When *CNC(CH3)NCHO → *CHNC(CH3)NC + *O over Ir(111) is calculated with rev-vdW-DF2 (remark: not checked against measurements), the reaction energy (each species adsorbed separately) is 0.15 eV. We ran RPBE//rev-vdW-DF2 on the reaction Ni(EtCp)2* + O* → Ni(cyclo[C(CHCH3)CHCHCHCH])(EtCp)* + OH* on Ni(111) (remark: this method puts whole depositions too far uphill) and found that its reaction energy (each species adsorbed separately) is 0.10 eV. When the reaction Ru(EtCp)(dmpd)* → Ru(CH3C(CH)CHC(CH2)CH3)(EtCp)* + H* on Ru(0001) (dmpd: 2,4-dimethylpentadienyl) is calculated with RPBE//rev-vdW-DF2 (remark: this method puts whole depositions too far uphill; an adsorbed state has a lower form, perhaps behind a barrier), the reaction energy (each species adsorbed separately) is -1.98 eV. We ran optB88-vdW//rev-vdW-DF2 on the reaction Pt(acac)2* → Pt(acac)* + acac* on Si-terminated PtSi(011) (axes b < a < c) (acac: acetylacetonate) (remark: this method puts whole depositions too far uphill) and found that its reaction energy (each species adsorbed separately) is -3.17 eV. We ran optB88-vdW//rev-vdW-DF2 on the reaction WH2(Cp)* → WH(Cp)* + H* on W(110) (remark: this method puts whole depositions too far uphill) and found that its reaction energy (each species adsorbed separately) is -0.12 eV. We ran r²SCAN+rVV10//rev-vdW-DF2 on conversion of the ring species cyclo[CH$_{2}$CH$_{2}$CH$_{2}$CH$_{2}$CH]* to cyclo[CH$_{2}$CH$_{2}$CH$_{2}$CHCH]* with release of H* onto Al/Ni-terminated NiAl(110) (remark: not checked against measurements) and found that its reaction energy (each species adsorbed separately) is -0.19 eV. When the reaction Ru(acac)2(CO)2 → Ru(acac)2(CO)* + CO (Ru(acac)2(CO)2 = bis(acetylacetonato)dicarbonylruthenium) on amorphous SiO$_{2}$ with 4.1 OH/nm² (surface cell area 1.45 nm²) is calculated with HSE06-D3(BJ)//r²SCAN+rVV10 (remark: not checked against measurements; one patch of a glass that a learned potential made; the slab has a lower form), the reaction energy (from the separated reactants to the adsorbed products) is -0.06 eV, the reaction energy (from the separated reactants to the separated products) is 0.21 eV and the desorption energy of the gaseous product is 0.27 eV. When F–P bond breaking in PF* to yield F* and P* on Si-terminated IrSi(011) (crystal axes b < a < c) is calculated with optB88-vdW//rev-vdW-DF2 (remark: not checked against measurements), the reaction energy (each species adsorbed separately) is -0.77 eV. We ran rev-vdW-DF2 on SiH$_{3}$N(CH$_{3}$)$_{2}$(ads) → N(CH$_{3}$)$_{2}$(ads) + SiH$_{3}$(ads) on Mo(110) (remark: not checked against measurements) and found that its reaction energy (each species adsorbed separately) is -0.19 eV. When the surface reaction Ti(N(CH$_{3}$)$_{2}$)2Cl$_{2}$(ads) + Al(CH$_{3}$)$_{2}$(ads) → Ti(N(CH$_{3}$)$_{2}$)2Cl(ads) + Al(CH$_{3}$)$_{2}$Cl(ads) on aluminum-terminated Al$_{3}$Ti(110) is calculated with rev-vdW-DF2 (remark: this method puts whole depositions too far uphill; an adsorbate has partly split), the reaction energy (each species adsorbed separately) is 0.21 eV. When *Al(C2H5)3Cl + *RhCl2 → *Al(C2H5)2Cl + *Rh(C2H5)Cl2 on the mixed Al/Rh-terminated RhAl(110) surface is calculated with r²SCAN+rVV10//rev-vdW-DF2 (remark: this method puts whole depositions too far uphill), the reaction energy (each species adsorbed separately) is -0.80 eV. When the reaction SiCl* + H* → HCl* + Si* on Si-terminated tetragonal MoSi2(112) precovered with 14.5 O per nm² (supercell area of 1.24 nm²) is calculated with RPBE//rev-vdW-DF2 (remark: not checked against measurements; the surface itself rearranges; the layer rearranges into a higher form than its reference, and a lower one may exist; the layer has a lower arrangement that the search missed; may include a further rebuilding of the surface), the reaction energy (each species adsorbed separately) is 2.35 eV. When the reaction B-C + H2 → B-H + H-C of one molecule with one B-C bond in amorphous SiBCN with 8 at.% H (Si$_{28}$B$_{24}$N$_{54}$C$_{8}$H$_{10}$ model) (for a single 1.64 Å bond selected for its low transition-state energy, attacked B coordinated by 1 N and 2 C, leaving C by 2 B and 2 Si at 91°, 117° and 121° to that bond) is calculated with r²SCAN+rVV10 (remark: this method missed its lab check on reaction energies; the glass is a bond-switching model; this glass's gap and easiest reactions may be those of defects), the reaction energy (from the free gas and the empty glass, negative if favourable) is -1.12 eV. When the reaction O-H* + Ru(cymene)(chd) → O-Ru(cymene)(chd·H)* (Ru(cymene)(chd) = (1,3-cyclohexadiene)(p-cymene)ruthenium) on amorphous HfO2 with 6.7 OH per nm² (1.19 nm² cell) is calculated with HSE06-D3(BJ)//r²SCAN+rVV10 (remark: not checked against measurements; one patch of a glass that a learned potential made), the reaction energy (from the separated reactants to the adsorbed products) is -1.07 eV. When the reaction NiCl* → Ni* + Cl* on Ni-terminated δ-Ni2Si(100) (axes b < a < c) is calculated with rev-vdW-DF2 (remark: this method puts whole depositions too far uphill), the reaction energy (each species adsorbed separately) is 0.12 eV. We ran optB88-vdW//rev-vdW-DF2 on the loss of SiH from adsorbed cyclo[C(CH$_{2}$CH$_{3}$)(SiH)CHCHCHCH] to give EtCp(ads) and SiH(ads) on CsCl-type RuSi(110) with a terminating layer of Ru and Si (remark: not checked against measurements) and found that its reaction energy (each species adsorbed separately) is 0.26 eV.